First-principles data

hexacoordinate site on the (01-12) face of GaF3, reaction Ga(OCH3)2* + F* + Si(CH3)3(OCH3)(g) → Ga(OCH3)3* + SiF(CH3)3(g) at a top Ga atom (originally bonded to 6 F), 2.01 nm² cell
functional: RPBE//r2SCAN+rVV10
remark: not checked against measurements; a state may be metastable
reaction energy of the ligand's uptake: 0.21 eV

chlorinated rutile TiO2(110), with 2.6 terminal Cl and 2.6 bridging Cl per nm², surface Cl atom (bonded to Cl and Ti; 0.1 Å above the adsorbate-free surface's top heavy atom) beside reacted F2 (split into 2 × F (on Ti)), coverage 0.87 per nm²
functional: r2SCAN on r2SCAN+rVV10 geometries
remark: other products may be lower; less sure, as electrons probably drifted into a level that the hole pulls down
Bader charge of Cl (with the core hole, counting its charge): 0.32 e

iodine transfer from adsorbed SiFI3 to the Si-terminated HfSi(210) surface (b < c < a setting) to form adsorbed SiFI2
functional: RPBE//rev-vdW-DF2
remark: an adsorbate has partly split; it probably has a faster way to split; no saddle, as the path falls straight to the products
energy of the proposed path's top above the adsorbed reactant: 0.24 eV

formation of cyclo[C(CHCO)CHCHCHCH]* and H* from cyclo[C(CHCHO)CHCHCHCH]* on the Rh(100) facet
functional: rev-vdW-DF2
C-H distance in the transition state (breaking bond): 1.56 Å
magnitude of the transition state's imaginary frequency (rigid slab): 764 cm-1
net Bader charge on the adsorbate in the transition state: -0.51 e
zero-point correction to the forward barrier: -0.14 eV

HfO2/SiO2 gate stack on Si(001), Si atom (bonded to 1 O at 1.62 Å and 3 Si at 2.32 to 2.35 Å; bonded to the added O; 4.7 Å into the Si from the Si/SiO2 interface at the channel's upper face) at interstitial O (charge 0; 3.5 Å into the Si from the Si/SiO2 interface at the channel's upper face) in a stack
functional: PBEsol ΔSCF on HSE06 geometries
remark: atoms' shifts narrowly missed their lab check; one small model of the interface; the frozen core made Si's shifts 12% too large in test molecules
core-level Si 2p binding-energy shift (relative to the same atom without the defect): 0.47 eV
initial-state part of the Si 2p shift (relative to the same atom without the defect): 0.18 eV
final-state (screening) part of the Si 2p shift (relative to the same atom without the defect): 0.29 eV

non-crystalline In–Ga–Zn oxide with [In]:[Ga]:[Zn] = 2:1:1, O atom (neighbours Ga at 1.85 Å (which has 4 O), Zn at 1.99 Å (4 O), In at 2.07 Å (4 O); 2.1 Å from the defect) at an O vacancy (charge +2; the missing O was bonded to 2 In and 1 Zn; nearest metals In at 2.5 Å, In at 2.5 Å, Zn at 2.6 Å, Ga at 2.7 Å and Ga at 3.4 Å)
functional: LAK with a full core hole on r2SCAN geometries
remark: such values missed their lab check; a learned potential made the glass
shift of the onset of the O K-edge absorption (relative to the same atom without the defect): 0.08 eV
shift of the centroid of the O K-edge absorption (relative to the same atom without the defect): 0.42 eV

amorphous Ga2O3, Ga atom (bonded to 4 O at 1.80 to 1.95 Å), defect-free, quenched sample 8
functional: LAK on r2SCAN geometries
remark: such values missed their lab check; a learned potential made the glass
quadrupole coupling C_Q of ⁷¹Ga: 24.6 MHz

amorphous Si3N4 substrate covered with NH2 at 4.3 per nm² and NH at 4.3 per nm², etch step (*N)2SiF2 + HCl(g) → (*N)SiClF2 + *NH (HCl breaking the Si-N back bond; once the site has reacted with 1 HF), at the Si that starts bonded to F at 1.59, F at 1.60, N at 1.71 and N at 1.73 Å, whose 1.71 Å bond breaks, 1.16 nm² cell
functional: r2SCAN+rVV10
remark: its edge-sharing tetrahedra may be unusually reactive; one patch of a glass that a learned potential made; one site of one small amorphous model; the surface is metastable, as it has a lower form
length of the new Si-Cl bond in the product: 2.04 Å
length of the new N-H bond in the product: 1.01 Å

polar Pca2₁ phase of HfO2 with 3.12 cat.% Sc and 3.12 cat.% V, stress-free, one quasi-random Hf30ScVO64 cell, uniform polarization reversal with oxygen crossing the cation planes, through Pbcm
functional: r2SCAN+rVV10
volume per cation site (at the transition state): 32.12 Å³
theoretical band gap (at the transition state): 2.00 eV

W adatom on pseudomorphic 2 ML Pd/Ru(0001)
functional: RPBE
remark: not checked against measurements; the added element's arrangement is assumed
hopping diffusion barrier in the easiest direction: 0.177 eV
barrier for exchange with a surface atom: 0.521 eV

ZrCl4 adsorbed on hydroxylated α-Al2O3(1-102), with 4.1 terminal OH and 4.1 bridging OH per nm², coverage 0.82 per nm², intact
functional: ωB97M-V//r2SCAN+rVV10
remark: not checked against measurements; a bond of the surface opens
adsorption energy (negative if bound): -3.66 eV

short-circuited Ir/o-Hf0.5Zr0.5O2/Ir heterostructure (polar Pca2_1 phase, all layers (111)-oriented), 6 cation planes thick, ordered alloy, fcc Ir strained to fit the film, abrupt single-domain model, polarization counted from cubic fluorite, with 1/2 O removed and 1/2 N added for each outermost cation at its top interface, polarized toward the top interface
functional: PBEsol on r2SCAN+rVV10 geometries
remark: not checked against measurements
shift of the top interface's electron barrier from the stoichiometric interface's: -0.48 eV